Computed values

Within r²SCAN, europium-151 Mössbauer spectra of Eu2MoO6Sc (P21/c, No. 14) is found to have a europium isomer shift referenced to EuF3 of -7.4 mm/s.
Within r²SCAN, MgPt6Zn8 (R-3, No. 148) is found to have a density of electronic states at ε_F of 0.35 per eV per atom.
Within r2SCAN+rVV10, Cl2FeMnY2 (P3m1, No. 156) is found to have a zz component of the Mn electric-field-gradient tensor in its principal axis system of 0.81 ×10²¹ V/m², an asymmetry parameter of the electric field gradient at Mn of 0.00, an absolute value of eQV_zz/h at the manganese nucleus of 6.44 MHz, a highest NQR transition frequency for Mn of 1.93 MHz, a zz component of the Fe electric-field-gradient tensor in its principal axis system of -0.46 ×10²¹ V/m² and an asymmetry parameter of the electric field gradient at Fe of 0.00.
Within r²SCAN, Pd3Pt4Rh (I4/mmm, No. 139) is found to have a magnetic polarization J of 0.29 T and an electron spin polarisation at ε_F of -18 %.